* CrO(PO4) (space group Pnma), double counting: following, bands: r2scan, kelvin: 600, wavelength: 633: r²SCAN+DMFT at 600 K with no U on the anions DMFT reflectance at 633 nm 15 %, α(633 nm) from DMFT 1.9 per μm, DMFT absorption onset (α = 5 μm⁻¹) in the insulating state 2.6 eV, solar absorptance αs of the 200 nm insulating film (DMFT) 42 %
* ZrVO4 (space group C2/m), double counting: following, bands: r2scan, kelvin: 600, wavelength: 633: r²SCAN+DMFT at 600 K with no U on the anions DMFT reflectance at 633 nm 14 %, α(633 nm) from DMFT 1.1 per μm, DMFT absorption onset (α = 5 μm⁻¹) in the insulating state 3.7 eV, DMFT solar absorptance of a 200 nm film 30.5 %
* Na2Ni3O5 (space group P-1), double counting: following, bands: r2scan, kelvin: 600, wavelength: 633: r²SCAN+DMFT at 600 K with a U on the anions DMFT reflectance at 633 nm 15 %, α(633 nm) from DMFT 5.8 per μm, DMFT absorption onset (α = 5 μm⁻¹) in the insulating state 1.8 eV, solar absorptance αs of the 200 nm insulating film (DMFT) 57.7 %
* HfVO4 (space group P2/c), double counting: following, bands: r2scan, kelvin: 600, wavelength: 633: r²SCAN+DMFT at 600 K with no U on the anions DMFT reflectance at 633 nm 18 %, α(633 nm) from DMFT 2.1 per μm, DMFT absorption onset (α = 5 μm⁻¹) in the insulating state 3.3 eV, solar absorptance αs of the 200 nm insulating film (DMFT) 27 %